{"compound": "titanium monosilicide", "space_group": "Pnma", "system": "solute Zn atoms, chemical potentials bounded by the elemental phases or spontaneous vacancy formation, competing compounds not considered", "method": "RPBE on r2SCAN geometries", "remark": "not checked against measurements", "equilibrium activation energy for diffusion by the interstitial mechanism, relative to its most stable site (Ti-rich limit) [eV]": 5.99, "equilibrium activation energy for diffusion by the interstitial mechanism, relative to its most stable site (Si-rich limit) [eV]": 4.51}
{"compound": "titanium diboride", "space_group": "P6/mmm", "system": "solute Li atoms, chemical potentials bounded by the elemental phases or spontaneous vacancy formation, competing compounds not considered", "method": "optB86b-vdW on r2SCAN geometries", "remark": "not checked against measurements; may not be converged with the cell's size; this route is in doubt", "equilibrium activation energy for diffusion by the interstitial mechanism, relative to its most stable site (Ti-rich limit) [eV]": 3.41, "equilibrium activation energy for diffusion by the interstitial mechanism, relative to its most stable site (B-rich limit) [eV]": 6.70}